First-principles data

When a Si vacancy (V_Si) near the interface of a coherent Si₀.₇₅Ge₀.₂₅ film on Si(001) (4.8 Å into the Si0.75Ge0.25 from interface 1, at a site bonded to 4 Si, Fermi level at the VBM of Si0.75Ge0.25, against Si) is calculated with HSE06 (remark: one site in one model; the defect moves or rebonds away from this site; not checked against measurements), the ΔHf (q = +2) is 4.07 eV and the ΔHf (q = +1) is 3.90 eV. When gaseous MoSCl3⁺ (singlet, cation of: trichlorosulfidomolybdenum) is calculated with ωB97X-D3(BJ), the Mo–S distance is 2.021 Å, the distance between the central Mo atom and a coordinating Cl atom is 2.163 Å, the minimum Cl-Mo-Cl angle is 111 deg, the largest angle subtended at Mo by two Cl atoms is 112 deg and the angle between the Mo–Cl and Mo–S bonds is 107 deg. We ran r²SCAN+rVV10 on the reaction O-HfCl3* + OH → O-HfCl2(OH)* + Cl (ligand's substitution by a radical; following O-H* + HfCl4 → O-HfCl3* + HCl; the grafted Hf is bonded to one O and one OH of the surface) on OH-terminated α-cristobalite SiO₂(101), 4.9 single SiOH/nm² (lateral cell area of 1.63 nm²) and found that its bond distance of the new Hf-O bond in the product state is 1.98 Å. When an In atom (bonded to 6 O at 2.07 to 2.34 Å) in non-crystalline InGaZnO₄ (defect-free, melt-quenched sample 2) is calculated with HSE06 on r²SCAN geometries (remark: such values missed their lab check, which had only other elements; a learned potential made the glass), the C_Q (e²qQ/h) of ¹¹⁵In is 204 MHz. We ran PBEsol ΔSCF on r²SCAN geometries on the Nᵢ-Si(C) complex in 4H-carborundum (4H polytype, charge +1, on the C site with 4 Si at 1.88 to 1.90 Å, atom: Si with 1 N at 1.68 Å, 1 C at 2.08 Å and 3 Si at 2.11 to 2.29 Å, part of the defect) (remark: such values missed their lab check; the frozen core may make Si's shifts 10 to 20% too large) and found that its Si 2p BE shift referenced to the mean over Si sites in the pristine host is -0.42 eV. When one additional C atom incorporated in an amorphous TaN matrix (averaged over structural models, excluding tunneling) is calculated with r²SCAN + harmonic transition-state theory (remark: not checked against measurements; a most stable site has a host atom moved to another place, and a lower one may have been missed; leaves out a cell with no converged saddle; for H in metallic glasses such barriers are mostly above the measured ones; a learned potential made the glass; may be off by several orders of magnitude), the log₁₀ D (D in m²/s) at 25 °C is -70.9, the log₁₀ D (D in m²/s) at 100 °C is -57.9 and the log₁₀ D (D in m²/s) at 400 °C is -35.0. When a Si atom (bonded to 1 H at 1.46 Å, 1 O at 1.66 Å and 2 Si at 2.37 to 2.38 Å; bonded to the added H; 2.6 Å into the Si from the interface) at a regular Si-Si bond with added H and NH2 (charge 0; 0.4 Å into the Si from the interface) in a stack of SiO₂-covered Si(001) (model #2) is calculated with HSE06 ΔSCF (remark: atoms' shifts narrowly missed their lab check; one small model of the interface; the frozen core made Si's shifts 12% too large in test molecules), the Si 2p XPS chemical shift from the mean binding energy inside the defect-free silicon is 0.95 eV. When substitutional Ge on the Zr site at the coherent (111) twin boundary with the mirror plane on the cation layer in cubic zirconium(III) nitride (ZrN) (Fm3̄m, No. 225) is calculated with PBEsol on r²SCAN geometries (remark: not checked against measurements; the reference site may not be converged), the segregation energy at the site closest to the fault plane (negative = bound) is 0.227 eV and the segregation energy at the lowest-energy site near the fault (negative = bound) is -0.064 eV. When H2O adsorbed on bare NiSi(010), in the setting Pnma, whose b is the shortest axis (coverage 0.89 per nm², intact) is calculated with r²SCAN+rVV10 (remark: the thin slab distorts; the surface is metastable, as it has a lower form), the adsorbate charge state from Bader charge analysis (net charge, electron gain negative) is -0.12 e and the change in surface work function due to the adsorbate is -0.44 eV. When monoclinic P21/c ZrO₂ doped with 18.8% Si on the cation sites (0 GPa, Zr₂₆Si₆O₆₄ quasirandom supercell, single configuration) is calculated with r²SCAN+rVV10 (remark: the monoclinic phase is strongly distorted; a more distorted form of the stress-free monoclinic phase is lower), the mean Si charge state from Bader partitioning, positive for electron loss is 3.30 e, the mean Zr charge state from Bader partitioning, positive for electron loss is 2.68 e and the mean O charge state from Bader partitioning, positive for electron loss is -1.40 e. We ran ωB97M-V//ωB97X-D3(BJ) on dissociative electron ionisation of an isolated MoBr₃ molecule into MoBr₂⁺, atomic bromine and 2 outgoing electrons (remark: not checked against measurements) and found that its 0 K thermochemical threshold energy is 11.73 eV. When the reaction [MoF₆(OH)]⁻(aq) ⇌ [MoOF₆]²⁻(aq) + H⁺(aq) is calculated with ωB97M-V/C-PCM//B3LYP-D4 with no outer waters and a literature proton hydration energy (remark: the same calculation in ωB97M-V/SMD missed its lab check), the ionisation constant pKa at 25 °C is -14.5. We ran r²SCAN ΔSCF on r²SCAN+rVV10 geometries on a Si atom (in SiH2; bonded to 2 H, and to 2 O of the surface) of reacted SiH2I2 (split into SiH2 (on O) and 2 × I (on Mo)) on Mo(110) surface with a 1/2 ML (2×1) oxygen overlayer in threefold sites (θ = 0.89 nm⁻²) (remark: its lab check passed, but had no case like this; other products may be lower) and found that its Fermi-referenced Si 2p3/2 XPS binding energy calibrated to a single measured peak is 101.89 eV. When orthorhombic ZrAl (Cmcm, No. 63) (0.2 atomic percent excess zirconium) is calculated with RPBE + dilute-defect thermodynamics (remark: the same calculation in r2SCAN missed its lab check on diffusion in compounds; a lower path may exist), the Q2V,eff (∥ a, 300 °C), E_f,2V + Em,2V is 4.95 eV. When the Al(iPrAMD)(CH₃) adsorbate on (110)-oriented CoAl with a mixed Al–Co outermost layer (iPr-amd: N,N'-diisopropylacetamidinate) is calculated with optB88-vdW//rev-vdW-DF2 (remark: the same calculation in rev-vdW-DF2 missed its lab check; some starts fell apart, so it may be short-lived), the formation energy relative to Al(s), CH₄(g), NH₃(g) and H₂(g) is 3.95 eV. We ran HSE06-D3(BJ)//r²SCAN+rVV10 on TiCl4 adsorbed on a full inhibitor layer of butanethiol (bound by BuSH + OH* → C4H9S* + H2O; 2.7 per nm²), less one molecule per cell, on a-TiO₂ with a surface OH coverage of 4.1 per nm² (slab cell with a surface area of 1.46 nm²) (remark: not checked against measurements; one patch of a glass that a learned potential made) and found that its adsorption energy for molecular (undissociated) adsorption, negative if favorable is -1.77 eV.